With DD-PBE0 on HSE06 geometries, we obtain for Rh in an interstitial position in corundum (alumina) (charge +1, spin 1, about S6 symmetry, nucleus: Al with 6 O at 1.85 to 1.97 Å, 6.61 Å from the atom with the most spin, mean of 6 alike) (remark: the isotropic part lacks core polarization) an isotropic ²⁷Al HFCC of 0.38 MHz and a b(²⁷Al) = (A_∥ − A_iso)/2 of 0.10 MHz.

With DD-PBE0 on HSE06 geometries, we obtain for Be on Al's site next to Ti on Al's site in wurtzite AlN (P63mc) (charge +1, spin 1/2, about Cs symmetry, nucleus: Al with 4 N at 1.89 to 1.90 Å, 2.84 Å from the atom with the most spin) (remark: the isotropic part lacks core polarization) an isotropic ²⁷Al HFCC of 6.92 MHz and a b(²⁷Al) = (A_∥ − A_iso)/2 of 0.41 MHz.